First-principles data

* amorphous InGaZnO$_4$ (a-InGaZnO$_4$), O atom (bonded to 2 Ga and 2 Zn at 1.83 to 2.38 Å), defect-free, quenched sample 6: r2SCAN with semicore states (remark: such values missed their lab check; a learned potential made the glass) quadrupole coupling C_Q of ¹⁷O -4.27 MHz
* amorphous 3:1:2 indium-gallium-zinc oxide, O atom (bonded to 1 Ga and 3 Zn; 3.28 Å from the defect) at an O vacancy holding one H (charge +1; as H on metal; the missing O was bonded to 3 In and 1 Zn; nearest metals Zn at 1.8 Å, In at 2.1 Å, In at 2.5 Å, In at 2.6 Å and Zn at 3.6 Å): HSE06 on r2SCAN geometries (remark: such values missed their lab check; a learned potential made the glass) quadrupole coupling C_Q of ¹⁷O -2.09 MHz
* amorphous 2:1:1 indium-gallium-zinc oxide, O atom (bonded to 2 In and 1 Ga at 1.85 to 2.07 Å), defect-free, quenched sample 1: r2SCAN with semicore states (remark: such values missed their lab check; a learned potential made the glass) quadrupole coupling C_Q of ¹⁷O 4.72 MHz
* amorphous In-Ga-Zn oxide (In:Ga:Zn = 3:1:1), O atom (bonded to 4 In; 3.75 Å from the defect) at an O vacancy (charge 0; the missing O was bonded to 2 In and 1 Zn; nearest metals In at 2.0 Å, Zn at 2.1 Å, In at 2.6 Å, In at 2.7 Å and Ga at 3.4 Å): LAK on r2SCAN geometries (remark: such values missed their lab check; a learned potential made the glass; it may ionize in a larger cell) quadrupole coupling C_Q of ¹⁷O -2.54 MHz